Calculated properties

Task: estimate the vdW-DF-C09 result for orthorhombic MnWB$_{4}$ (No. 71) (remark: doubtful: it includes the strain energy of another functional's geometry).
Answer: alloy formation enthalpy from the P6/mmm parent compounds MnB$_{2}$ and WB$_{2}$ 1.364 meV per atom